CH adsorbed on Si-terminated TaSi2(10-12) precovered with 15.7 Si per nm² (1.53 nm² cell) was studied in optB88-vdW//rev-vdW-DF2 (remark: the same calculation in rev-vdW-DF2 missed its lab check on clean surfaces; the surface itself rearranges; the layer rearranges into a higher form than its reference, and a lower one may exist; an adsorbed state may be short-lived; the layer has a lower arrangement that the search missed; the layer is metastable), where its formation energy (against CH4(g) and H2(g)) equals 0.59 eV and its change in adsorption energy from the clean surface (positive if weaker) equals -0.10 eV.